Computed values

[DFT-PBE] rhombohedral GeSi13 (#160), neutral silicon-site vacancy (site 3 of 13), periodic cell with 42 atoms: calculated gap between filled and empty levels = 0.000 eV
[DFT-PBEsol] chalcopyrite AgAlTe2, (110)-oriented surface, 6.6 Å thick film: calculated band gap = 0.6 eV; vs experiment: bulk AgAlTe2 (chalcopyrite, I-42d): band gap = 2.27 eV (300 K)
[DFT-PBEsol] Mn2SeTe (R3m), (11-20) surface, 4.2 Å film (remark: not the ground state): ionization energy = 4.4 eV
[DFT-PBEsol] B20 MnGe, (001)-oriented surface, 9.4 Å thick film: magnetic moment = 1.0 μB per atom